DFT results

formula & symmetry & case & functional & remark & result \\
\hline
Al$_{2}$C & P6$_{3}$/mmc & - & PBEsol & doubtful & N(E) within ~0.2 eV of E$_{F}$ 0.064 states/eV per atom \\
Ca$_{2}$Pd$_{3}$Si & R$\bar{3}$m & - & LDA & - & N(E) within ~0.2 eV of E$_{F}$ 0.370 states/eV per atom \\
ZrNi$_{2}$Zn$_{3}$ & P6/mmm & - & r²SCAN+rVV10 & - & N(E) within ~0.2 eV of E$_{F}$ 0.624 states/eV per atom \\
TaTiFe$_{4}$ & F$\bar{4}$3m & - & LDA & - & N(E) within ~0.2 eV of E$_{F}$ 1.528 states/eV per atom; spin polarization near the Fermi level -18.12 %; maximum local spin moment 1.452 Bohr magnetons \\
Nb$_{4}$B$_{2}$SnAs & P$\bar{6}$m2 & - & HSE06 & - & N(E) within ~0.2 eV of E$_{F}$ 0.302 states/eV per atom \\
BaInZn$_{2}$Ge & Imm2 & - & r²SCAN+D3(BJ) & - & N(E) within ~0.2 eV of E$_{F}$ 0.244 states/eV per atom \\
LaNi$_{3}$Si & P4mm & - & LDA & - & N(E) within ~0.2 eV of E$_{F}$ 0.789 states/eV per atom \\
Ti$_{2}$WAl & P4/mmm & - & MS-PBEl & - & N(E) within ~0.2 eV of E$_{F}$ 0.577 states/eV per atom; average Fermi velocity 4.070 10⁵ m/s \\
MoNb$_{6}$In & Pm$\bar{3}$ & - & WC & doubtful & N(E) within ~0.2 eV of E$_{F}$ 0.767 states/eV per atom \\
MgRuIrGa & F$\bar{4}$3m & on the lattice of MgRuIrSn & PBEsol & - & N(E) within ~0.2 eV of E$_{F}$ 0.989 states/eV per atom; average Fermi velocity 4.434 10⁵ m/s; free-carrier plasma energy averaged over all directions 6.306 eV; direction-averaged ρλ 6.534 10⁻¹⁶ Ω m² \\
BaReN$_{3}$ & Cmcm & - & r2SCAN & - & N(E) within ~0.2 eV of E$_{F}$ 0.331 states/eV per atom \\
GeSi$_{3}$C$_{6}$ & Cm & - & GFN1-xTB (tight binding) & doubtful: it relaxed to a cell whose proportions differ from the given one's by over 8% & N(E) within ~0.2 eV of E$_{F}$ 0.374 states/eV per atom; Hill shear modulus 89.94 GPa; VRH-averaged elastic modulus E 229.3 GPa; ν$_{H}$ 0.275; longitudinal acoustic velocity (polycrystalline average) 8.948 km/s; transverse sound velocity v$_{t}$ of the polycrystalline aggregate 4.986 km/s \\
Co$_{3}$Ga & Fm$\bar{3}$m & - & PBEsol & doubtful & N(E) within ~0.2 eV of E$_{F}$ 1.198 states/eV per atom; average Fermi velocity 2.227 10⁵ m/s; spin polarization near the Fermi level -64.44 %; maximum local spin moment 1.696 Bohr magnetons \\
SrCaPt$_{2}$Ga$_{2}$ & P$\bar{3}$m1 & on the lattice of SrYPt2Ga2 & r²SCAN+SOC & - & N(E) within ~0.2 eV of E$_{F}$ 0.554 states/eV per atom \\
In$_{3}$TiRh$_{4}$ & P4/mmm & - & r2SCAN & - & N(E) within ~0.2 eV of E$_{F}$ 0.444 states/eV per atom \\
ZnCo$_{3}$Ge$_{2}$ & P6/mmm & - & PBEsol+SOC & - & N(E) within ~0.2 eV of E$_{F}$ 0.906 states/eV per atom; maximum local spin moment 0.369 Bohr magnetons; largest magnitude of the atomic orbital moment μ$_{L}$ 0.031 Bohr magnetons \\
ScHfO2 & P63/mmc & on the lattice of ScHfN2 & OFR2 & - & N(E) within ~0.2 eV of E$_{F}$ 0.434 states/eV per atom \\
Sc3Ge & Pm-3m & - & mBEEF & - & N(E) within ~0.2 eV of E$_{F}$ 1.860 states/eV per atom; average Fermi velocity 2.055 10⁵ m/s \\
HfNiSn & P63/mmc & - & LDA & - & N(E) within ~0.2 eV of E$_{F}$ 0.860 states/eV per atom \\
Rh2Zr3Cd & Fmmm & - & mBEEF & - & N(E) within ~0.2 eV of E$_{F}$ 0.834 states/eV per atom \\
IrPt$_{5}$ & C2/m & - & HSE06 & - & N(E) within ~0.2 eV of E$_{F}$ 1.021 states/eV per atom \\
Cu$_{2}$HgSnSe$_{2}$Te$_{2}$ & Fmm2 & +1% uniaxial strain along [010], other dimensions held & PBEsol & - & N(E) within ~0.2 eV of E$_{F}$ 0.115 states/eV per atom; E(ε) − E(0) 0.731 meV/atom; uniaxial normal stress (compression negative) 0.840 GPa \\
PdGe (palladium monogermanide) & P2$_{1}$3 & at 5 GPa & HSE06 & - & N(E) within ~0.2 eV of E$_{F}$ 0.243 states/eV per atom \\
TiAuAg$_{2}$ & I4/mmm & - & LDA & - & N(E) within ~0.2 eV of E$_{F}$ 0.906 states/eV per atom; average Fermi velocity 2.570 10⁵ m/s; maximum local spin moment 0.066 Bohr magnetons \\